Computed values

## gaseous SiH2=NH⁻, doublet, anion of: silanimine
ωB97X-D3(BJ) results
shortest Si–H bond length: 1.517 Å
longest bonded Si–H distance: 1.537 Å
silicon–nitrogen distance: 1.672 Å
distance between bonded nitrogen and hydrogen atoms: 1.018 Å